First-principles data

Calculations on a substitutional Pd impurity at the Hf site in monoclinic hafnia (charge -1, spin 1/2, about C1 symmetry, nucleus: O with 3 Hf at 2.14 to 2.29 Å and 1 Pd at 2.19 Å, 2.19 Å from the atom with the most spin) with HSE06 yield an oxygen-17 hyperfine interaction tensor eigenvalue closest to zero of -9.05 MHz, a principal component of A(¹⁷O) with the second-largest magnitude of -9.19 MHz, a principal component of A(¹⁷O) with the largest absolute value of -16.5 MHz and an A$_{iso}$^core(¹⁷O) of 1.36 MHz. With r2SCAN+rVV10//rev-vdW-DF2, we obtain for the reaction NiCl2* + Zn* → NiCl* + ZnCl* on Ni(111) (remark: the same calculation in rev-vdW-DF2 missed its lab check; close to its periodic image, so may depend on the cell's size) an activation barrier with respect to the separately adsorbed reactants of 0.45 eV. Calculations on an O atom (bonded to 2 In and 1 Ga; 3.23 Å from the defect) at an O vacancy holding one H (charge -1; as H on metal; the missing O was bonded to 2 In and 2 Ga; nearest metals Ga at 1.8 Å, In at 2.3 Å, In at 2.6 Å, Ga at 3.4 Å and Ga at 3.5 Å) in amorphous In-Ga mixed oxide with a molar In-to-Ga ratio of 3:1 with LAK on r2SCAN geometries (remark: such values missed their lab check; a learned potential made the glass; the structure isn't a minimum in HSE06; it may ionize in a larger cell; metals trap two of the electrons, and in HSE06 such forms are almost never as stable as charge +1; includes a lasting rearrangement of the glass) yield an oxygen-17 quadrupolar coupling C_Q of 5.91 MHz. With r²SCAN, we obtain for cleavage on the (10-10) plane of LiNbO3 (R3c) (LiNbO3-type structure, a corrugated cut whose sides interlock by 0.24 Å, with O outermost on one side and Li and O on the other) (remark: may depend on the slab's thickness) a decohesion energy for complete rigid separation of 5.548 J/m^2. With r²SCAN, we obtain for Re on Cu's site in amorphous Cu50Ta50 (mean over sites) (remark: not checked against measurements; a learned potential made the glass; only 2 sites gave a value) an energy of substitution with Re and Cu chemical potentials taken from the bulk elements of -0.13 eV. Calculations on the breaking of the Si-O bond in a cluster model of SiO$_2$, Si(OSiH$_3$)F$_2$-OSiH$_3$, on reaction with F⁻ in the aqueous phase (6 further explicit waters, etchant at 1 mol/L, associative path) with PBE0-D3(BJ)/SMD//B3LYP-D4 (remark: this method missed its lab check; the change with temperature is unreliable) yield a log10(k$_{Eyring}$/s⁻¹) per bond at 80 °C with 1 mol/L etchant of 5.9. Calculations on the etch step (*N)(*O)2Si(NH2) + HF(g) + H2O(g) → (*N)(*O)2SiF + H2O(g) + NH3(g) (HF replacing NH2, with H2O as the proton's relay) on amorphous Si$_2$N$_2$O with 1.7 × 10¹⁴ NH$_2$/cm², 3.4 × 10¹⁴ OH/cm² and 3.4 × 10¹⁴ NH/cm² (at the Si that starts bonded to O at 1.63, O at 1.64, N at 1.71 and N at 1.72 Å, whose 1.71 Å bond breaks, 1.18 nm² cell) with transition-state theory on HSE06-D3(BJ)//r2SCAN+rVV10 (remark: r2SCAN+rVV10 missed its lab check on barriers; its edge-sharing tetrahedra may be unusually reactive; one patch of a glass that a learned potential made; one site of one small amorphous model; the surface is metastable, as it has a lower form) yield a log10 of the rate constant in s⁻¹ for passage from the adsorbed state through the TS at 25 °C of -2.0, a log10 of the rate constant in s⁻¹ for passage from the adsorbed state through the TS at 250 °C of 3.8 and a log10 of the rate constant in s⁻¹ for passage from the adsorbed state through the TS at 600 °C of 6.8. Calculations on an ordered monolayer of the alkene C6H12 (C-H* + R-CH=CH2 → C-CH2CH2R*, R = butyl) on diamond(111) with each outermost C atom bearing one H (3.65 molecules per nm², 1 per cell) with BEEF-vdW on rev-vdW-DF2 geometries (remark: this kind of calculation missed its lab check; such changes were mostly too negative) yield a coating-induced work function change Δφ from the vacuum level shift under flat-band conditions of -0.29 eV.